Cu$_2$Nb in Immm; DFT (LDA) (remark: doubtful: it includes the strain energy of another functional's geometry); formation energy 0.12 eV per atom
Ga$_3$Ta$_2$Zn in R$\bar{3}$m; DFT-r2SCAN; volume 15.0 Å³ per atom
CaInP in P3m1; PET-OMAD-S (machine-learned potential); shear modulus (Hill average) 22.07 GPa; Young's modulus (Hill average) 55.74 GPa; elastic constant C11 93.93 GPa; elastic constant C12 24.53 GPa; elastic constant C13 23.56 GPa; elastic constant C33 44.18 GPa
Ag$_3$FO$_4$Se in P$\bar{4}$3m; optPBE-vdW; formation energy -0.66 eV per atom
CsCl-type ruthenium monoaluminide, -3% [111] uniaxial strain; r²SCAN-L; density of states within about 0.2 eV of the Fermi level 0.781 states/eV per atom; mean Fermi velocity 5.549 10⁵ m/s; Drude plasma energy (mean over directions) 7.786 eV; Drude plasma energy (in the basal plane) 7.740 eV; Drude plasma energy (along c) 7.878 eV; resistivity times mean free path, ρλ (mean over directions) 5.607 10⁻¹⁶ Ω m²
Ba2Cu2STeSe in Cm, no. 8, (001) in-plane biaxial strain of -1%; DFT-PBEsol; energy relative to the unstrained cell 1.220 meV/atom; mean in-plane stress, positive in tension -0.804 GPa
AgCl$_2$Rb in P4/nmm; DFT-PBEsol; lowest optical phonon at the zone centre (negative if imaginary) 30.06 cm⁻¹; mean electronic relative permittivity 3.235; long-wavelength refractive index (mean over directions) 1.798; birefringence (extraordinary less ordinary index) -0.054
ordered Sn$_{0.5}$Ge$_{0.5}$ in P4/nmm; HSE12s; density of states within about 0.2 eV of the Fermi level 0.463 states/eV per atom; mean Fermi velocity 11.72 10⁵ m/s
Cs2Rb2NaLi3S4 in Fmm2; DFT-r2SCAN (remark: without LO-TO splitting); highest zone-center phonon frequency 357 cm⁻¹
AlAs$_2$Ga$_5$Sb$_4$ in P3m1; DFT-PBEsol; bulk modulus 56 GPa
Cu$_2$IrPt in Fm$\bar{3}$m; MACE-MPA-0 (machine-learned potential); volume 13.4 Å³ per atom
AsGa$_4$NP$_2$ in Pmm2; PET-OMAD-S (machine-learned potential); formation energy -0.31 eV per atom
ordered NaBeAs$_{0.5}$P$_{0.5}$ in C2/m; DFT-PBEsol (remark: doubtful); mean electronic relative permittivity 7.928; long-wavelength refractive index (mean over directions) 2.816
FeSbY$_3$ in Pm$\bar{3}$m; optB88-vdW; bulk modulus 60 GPa
chalcopyrite zinc germanium diphosphide in I$\bar{4}$2d, -1% (001) biaxial strain; DFT-r2SCAN; lattice constant a 5.392 Å; lattice constant c 10.82 Å; density 4.220 g/cm³; mean distance to the nearest neighbour 2.333 Å; shortest distance from Zn to its first shell of neighbours 2.348 Å; longest distance from Zn to its first shell of neighbours 2.348 Å [measured: unstrained ZnGeP2 (I-42d): a = 5.465 Å; unstrained ZnGeP2 (chalcopyrite, I-42d): density 4.17 g/cm³]
hexagonal Gd2O2S in P-3m1; DFT (LDA); net magnetic moment 2.80 μB per atom
PdAgO2 in Pmmm; MACE-MPA-0 (machine-learned potential); volume 14.0 Å³ per atom
Au2Sn3In in P-6m2; DFT-PBEsol; calculated band gap 0.00 eV
HfZrGe in P4/nmm; MACE-MPA-0 (machine-learned potential); lowest optical phonon at the zone centre (negative if imaginary) 79.74 cm⁻¹
CoMn$_2$Sn in F$\bar{4}$3m; DFT (LDA); formation energy 0.10 eV per atom
ordered Hf$_{0.5}$Ti$_{1.5}$C in Pm; r²SCAN+SOC; formation energy -0.76 eV per atom
MoNi$_2$P$_2$ in P$\bar{3}$m1; mBEEF; formation energy -0.38 eV per atom
BiO$_2$ (dibismuth tetroxide) in C2/c, uniaxially strained by +3% along [001], zero transverse strain; DFT-PBEsol (remark: without LO-TO splitting); highest zone-center phonon frequency 628 cm⁻¹
Au$_2$BaSe$_2$SnTe$_2$ in C2; optB88-vdW; calculated smallest direct gap 0.809 eV
CdCoNiPb in F-43m, on the lattice of CdRhNiPb; DFT-PBEsol; net magnetic moment 0.34 μB per atom
CaGa$_2$NiRh in I$\bar{4}$m2; SevenNet-l3i5 (machine-learned potential); lowest optical phonon at the zone centre (negative if imaginary) 84.82 cm⁻¹
BN (boron nitride) in F$\bar{4}$3m, +0.5% (111) biaxial strain; DFT (LDA); energy relative to the unstrained cell 0.980 meV/atom; mean in-plane stress, positive in tension 5.409 GPa
rock-salt lead monoselenide in Fm$\bar{3}$m, +6.75% shear, axes [110] and [001]; GFN1-xTB (tight binding); energy relative to the unstrained cell 6.070 meV/atom; shear stress 1.139 GPa
BaZrS3 in Cmmm; DFT-PBEsol; lowest optical phonon at the zone centre (negative if imaginary) 34.56 cm⁻¹
Cd$_3$S$_7$Zn$_4$ in R3m; DFT-PBEsol; volume 21.5 Å³ per atom
rock-salt zirconium(III) nitride, -1.6% (111) biaxial strain; LAK (remark: doubtful); energy relative to the unstrained cell 8.642 meV/atom
Ra3SrTe4 in Cmmm; DFT-PBEsol; formation energy -1.66 eV per atom